{"compound": "W2B3", "space_group": "Cmcm, orthorhombic", "method": "r²SCAN", "energy of formation [eV/atom]": -0.19}